{"compound": "V_O near the a-HfO2/a-Al2O3 interface", "system": "at a depth of 4.1 Å in amorphous Al2O3 from interface 1, 3-fold coordinated by Al", "method": "HSE", "remark": "one site in one model; a metastable level; not converged with the cell's size; this method missed its lab check; includes rebonding", "optical (vertical) transition level ε_opt(+1→0) with respect to the valence band maximum of amorphous HfO2 [eV]": 5.56, "lattice relaxation energy following the vertical +1 → 0 transition [eV]": 1.86, "optical (vertical) transition level ε_opt(0→+1) with respect to the valence band maximum of amorphous HfO2 [eV]": 1.69, "lattice relaxation energy following the vertical 0 → +1 transition [eV]": 2.01, "mass-weighted atomic displacement on charge capture or emission, ΔQ (+1/0) [amu^½ Å]": 10.0}